crystal & space group & functional & result & experiment \\
\hline
orthorhombic GeS₂ & Fdd2, #43 & GW (G₀W₀@r2SCAN) & computed least direct gap 4.21 eV; quasiparticle weight at valence top 0.76; quasiparticle weight at conduction bottom 0.79; computed band gap with spin-orbit coupling 4.14 eV; computed least direct gap with spin-orbit coupling 4.20 eV & GeS2 (amorphous): optical gap = 3.15 eV \\
Cu₅Zn₂Si & I4/mmm, #139 & r²SCAN & interband ε2 (0.5 eV) 52; interband ε2 (0.75 eV) 19; interband ε2 (1 eV) 13; interband ε2 (1.25 eV) 12; interband ε2 (1.5 eV) 10; interband ε2 (2 eV) 12 & - \\
Rb₂TlCd₂Br₇ & I4/mmm, #139 & r2SCAN + SOC & valence spin splitting 0.00 meV; valence spin splitting coefficient α 0.00 eV Å; conduction spin splitting 0.00 meV; conduction spin splitting coefficient α 0.00 eV Å & - \\
MgV₂Ru₃ & P4/mmm, #123 & r²SCAN & colour CIELAB (L*) 84; colour CIELAB (a*) 0.00; colour CIELAB (b*) -1; colour CIELAB (C*) 1 & - \\
NaPb₂PuCl₈ & P2/m, #10 & r2SCAN+rVV10 & site moments (Pu) 4.71 μB & - \\
KSbBr₆ & P4₂/m, #84 & r2SCAN+rVV10 & computed least direct gap 1.37 eV; computed band gap with spin-orbit coupling 1.32 eV & - \\
Ce₄C₂IBr₄ & C2/m, #12 & r2SCAN+rVV10 & spin polarisation of current 32 % & - \\
C19H19NO & Cc & r2SCAN+rVV10 & electrons per atom (filled shells, N 2p) 3.6; band centre from the valence band top (filled shells, N 2p) -3.45 eV & - \\